CeP₂O₇ (space group Pa3̄) by r2SCAN+U => E_form -2.87 eV per atom